First-principles data

Crystal & Space group & Case & Method & Result \\
\hline
orthorhombic SnGeSi4 & Imm2 & - & PET-OMat-S (machine-learned potential) & G_VRH 44.79 GPa; VRH-averaged elastic modulus E 110.7 GPa; VRH Poisson's ratio 0.236; empirical-model Hv 6.764 GPa; speed of sound (longitudinal, polycrystalline) 5.983 km/s; transverse elastic wave velocity in the polycrystal 3.517 km/s \\
Bi3SbTe6 & Pm & sheet, 2 layers & r2SCAN+D3(BJ) & ⟨dNN⟩ 3.056 Å; vertical distance between the top and bottom atoms 18.00 Å; average interlayer spacing 10.49 Å \\
ZnGeO3 ilmenite(11-20) surface & - & film thickness 7.5 Å & r²SCAN & ionization potential 7.47 eV \\
trigonal SrCd2PSb(11-20) surface & P3m1 & film thickness 4.5 Å & GGA-PBEsol & ⟨dNN⟩ 2.721 Å; film thickness (nucleus to nucleus) 3.173 Å; smallest interatomic separation 2.552 Å \\
L12 MnNi3 & Pm-3m & (111) surface, 4.0 Å film & GGA-PBEsol & density of states within about 0.2 eV of the Fermi energy 1.188 states/eV per atom; spin polarization ratio near the Fermi energy -50.72 %; highest spin moment of any atom 3.476 μ_B \\
cristobalite-type BPO4 & I-4 & neutral boron monovacancy, periodic cell with 30 atoms & PW91 & calculated width of the largest electronic gap close to EF 6.216 eV; calculated highest occupied to lowest unoccupied eigenvalue gap 0.655 eV \\
monoclinic intermetallic Hf4AuZn & C2/m & - & GGA-PBEsol & mean atomic volume 19.5 A^3/atom \\
tetragonal CsRbCl2 (cesium rubidium chloride) & P4/mmm & iodine on the chlorine site (next to 4 Cs and 2 Rb), 1 out of 16 & HSE06 & calculated width of the largest electronic gap close to EF 5.359 eV; calculated highest occupied to lowest unoccupied eigenvalue gap 5.359 eV \\